In-Ga-Zn oxide (amorphous, 3:1:1 metal atomic ratio), O atom (of a hydroxyl; neighbours Ga at 2.16 Å (which has 5 O), In at 2.20 Å (6 O), In at 2.20 Å (6 O); H at 0.969 Å; 0.97 Å from the defect) at an O vacancy holding two H (charge +2; as one H on metal and a hydroxyl; the missing O was bonded to 4 In; nearest metals In at 2.1 Å, In at 2.5 Å, In at 2.6 Å, In at 3.1 Å and In at 3.7 Å) | r2SCAN ΔSCF (remark: a learned potential made the glass; without the cell's charged background, about 0.2 eV higher per unit of positive charge) | core-level O 1s binding-energy shift (relative to its element's mean in the defect-free film): 1.80 eV
amorphous Ga-Zn-O with Ga:Zn = 1:1, O atom (of a hydroxyl; neighbours Ga at 1.88 Å (which has 5 O), Zn at 2.12 Å (4 O); H at 0.970 Å; 0.97 Å from the defect) at interstitial H (charge +1; as a hydroxyl; nearest metals Ga at 2.4 Å, Zn at 2.7 Å, Ga at 2.8 Å, Zn at 2.8 Å and Ga at 3.4 Å) | LAK ΔSCF on r2SCAN geometries (remark: a learned potential made the glass; without the cell's charged background, about 0.2 eV higher per unit of positive charge) | core-level O 1s binding-energy shift (relative to its element's mean in the defect-free film): 1.83 eV
a-InGaZnO4 obtained at a quenching rate of 3 K ps⁻¹, hydroxyl's O at an O vacancy holding two H (charge +2) | HSE06 ΔSCF on r2SCAN geometries (remark: a learned potential made the glass; without the cell's charged background, about 0.2 eV higher per unit of positive charge; some sites include a lasting rearrangement of the glass) | core-level O 1s binding-energy shift (relative to its element's mean in the defect-free film, mean over 8 sites): 1.42 eV | core-level O 1s binding-energy shift (relative to its element's mean in the defect-free film, lowest of 8 sites): 0.63 eV | core-level O 1s binding-energy shift (relative to its element's mean in the defect-free film, highest of 8 sites): 1.97 eV
model 2 of the SiO2/Si(001) interface, O atom (bonded to 2 Si at 1.64 to 1.65 Å with an angle of 163°; 3.8 Å from the defect's centre; 2.4 Å into the amorphous SiO2 from the other interface) at interstitial H (charge +1; 5.4 Å into the amorphous SiO2 from the interface) in a stack | HSE06 ΔSCF (remark: atoms' shifts narrowly missed their lab check; one small model of the interface) | core-level O 1s binding-energy shift (relative to the mean line inside the amorphous SiO2 without the defect): 0.75 eV
amorphous Ga-Zn oxide (Ga:Zn = 2:1), O atom (neighbours Ga at 1.82 Å (which has 4 O), Ga at 1.94 Å (4 O), Ga at 1.95 Å (4 O); 1.69 Å from the defect) at an O vacancy (charge +2; the missing O was bonded to 2 Ga and 1 Zn; nearest metals Ga at 1.9 Å, Ga at 2.1 Å, Zn at 2.5 Å, Ga at 3.4 Å and Ga at 3.5 Å) | LAK ΔSCF on r2SCAN geometries (remark: not checked against measurements; a learned potential made the glass; without the cell's charged background, about 0.2 eV higher per unit of positive charge) | core-level O 1s binding-energy shift (relative to its element's mean in the defect-free film): 1.30 eV
SiO2 on 4H-SiC(1-100), O atom (bonded to 1 C at 1.46 Å and 1 Si at 1.66 Å with an angle of 108°; 6.2 Å from the defect's centre; 1.0 Å into the amorphous SiO2 from the interface) at interstitial H (charge +1; 1.3 Å into the amorphous SiO2 from the interface) in a stack | HSE06 ΔSCF (remark: atoms' shifts narrowly missed their lab check; one small model of the interface) | core-level O 1s binding-energy shift (relative to the same atom without the defect): 0.31 eV
In-Ga-Zn oxide (amorphous, 2:3:1 metal atomic ratio), O atom (neighbours Ga at 1.87 Å (which has 4 O), Zn at 1.89 Å (4 O), In at 2.15 Å (6 O), In at 2.20 Å (6 O); 3.97 Å from the defect) at an O vacancy (charge 0; the missing O was bonded to 1 In and 2 Ga; nearest metals In at 1.3 Å, Ga at 1.8 Å, Ga at 2.4 Å, In at 3.3 Å and Zn at 3.5 Å) | HSE06 ΔSCF on r2SCAN geometries (remark: not checked against measurements; a learned potential made the glass) | core-level O 1s binding-energy shift (relative to its element's mean in the defect-free film): 0.32 eV
amorphous HfO2 film on amorphous Al2O3, O atom (bonded to 4 Al at 1.84 to 1.90 Å; 4.4 Å from the defect's centre; 3.5 Å into the amorphous Al2O3 from the interface) at an O vacancy (charge +2; 5.1 Å into the amorphous Al2O3 from the interface) in a stack | PBEsol ΔSCF on HSE06 geometries (remark: atoms' shifts narrowly missed their lab check; one small model of the interface; includes a wider rearrangement of the stack) | core-level O 1s binding-energy shift (relative to the same atom without the defect): 1.99 eV | initial-state part of the O 1s shift (relative to the same atom without the defect): 2.07 eV | final-state (screening) part of the O 1s shift (relative to the same atom without the defect): -0.08 eV
In-Ga-Zn oxide (amorphous, 2:1:2 metal atomic ratio), O atom (neighbours Zn at 2.01 Å (which has 5 O), In at 2.20 Å (6 O), In at 2.21 Å (6 O), In at 2.22 Å (4 O); 2.66 Å from the defect) at an O vacancy holding two H (charge 0; as two H on metals; the missing O was bonded to 3 In and 1 Zn; nearest metals In at 2.0 Å, Zn at 2.1 Å, In at 2.2 Å, In at 2.3 Å and Zn at 3.6 Å) | LAK ΔSCF on r2SCAN geometries (remark: not checked against measurements; a learned potential made the glass) | core-level O 1s binding-energy shift (relative to its element's mean in the defect-free film): -0.41 eV
monoclinic ZrO2, yttrium-gallium pair (Y_Zr–Ga_Zr), charge -2, atom: O with 1 Ga at 1.91 Å, 1 Zr at 2.08 Å and 1 Y at 2.22 Å, 1.9 Å from the defect | HSE06 ΔSCF on r2SCAN geometries (remark: such values missed their lab check) | core-level O 1s binding-energy shift (relative to the same site in the perfect crystal): -0.79 eV | core-level O 1s binding-energy shift (relative to the mean over O's sites in the perfect crystal): -1.04 eV
HfO2/SiO2/(110) Si heterostructure, O atom (bonded to 3 Hf at 2.00 to 2.20 Å; 2.7 Å from the defect's centre; 4.8 Å into the amorphous HfO2 from the SiO2/HfO2 interface nearest the channel's lower face) at interstitial H (charge -1; 3.7 Å into the amorphous HfO2 from the SiO2/HfO2 interface nearest the channel's lower face) in a stack | PBEsol ΔSCF on HSE06 geometries (remark: atoms' shifts narrowly missed their lab check; one small model of the interface; includes a wider rearrangement of the stack) | core-level O 1s binding-energy shift (relative to the same atom without the defect): -0.09 eV | initial-state part of the O 1s shift (relative to the same atom without the defect): -0.04 eV | final-state (screening) part of the O 1s shift (relative to the same atom without the defect): -0.05 eV
amorphous In-Zn-O with In:Zn = 1:1, O atom (neighbours Zn at 1.92 Å (which has 4 O), Zn at 1.98 Å (4 O), In at 2.12 Å (5 O), In at 2.53 Å (5 O); 2.38 Å from the defect) at an O vacancy with one H 4.1 Å away (charge -1; as H on metal; the missing O was bonded to 2 In and 2 Zn; the metals nearest to the vacant site are Zn at 1.6 Å, In at 1.8 Å, In at 2.5 Å, In at 3.1 Å and Zn at 3.3 Å) | r2SCAN ΔSCF (remark: not checked against measurements; a learned potential made the glass; metals trap two of the electrons, and in HSE06 such forms are almost never as stable as charge +1; without the cell's charged background, about 0.2 eV higher per unit of positive charge) | core-level O 1s binding-energy shift (relative to its element's mean in the defect-free film): -0.53 eV